Computed values

Task: estimate the DFT (r2SCAN) result for Y3Ag2Zn4 (C2/m, No. 12).
Answer: shear modulus μ 30.3 GPa, tensile modulus 80.0 GPa, Poisson ratio (ν) 0.32, mass density 6.63 g/cc, inverse volume compressibility 68.8 GPa and universal anisotropic index 0.38

Q: What does DFT (r2SCAN) give for TlLu(CO3)2 (C2/c, No. 15)?
A: The distance to the convex hull is 0.0 meV per atom, the E_coh per atom is 5.93 eV atom⁻¹, the mass density is 5.91 g/cc and the spin-orbit-corrected formation energy per atom is -2.037 eV atom⁻¹.